First-principles data

HfSiC2 [P3m1] was studied in GW (G₀W₀@PBE), where its theoretical band-gap energy equals 1.58 eV.

Within DFT (r2SCAN), beta-K2CO3 [C2/c] (+1.5% uniaxial strain along [010]) is found to have a theoretical band-gap energy of 4.65 eV.

A sheet of BiSbSe2Te (+1% biaxial strain in its plane) was studied in PBE0@PBE, where its theoretical band-gap energy equals 1.86 eV.

Within DFT (LDA), ordered Ga0.5Al0.5N [No. 12] is found to have a theoretical band-gap energy of 1.48 eV.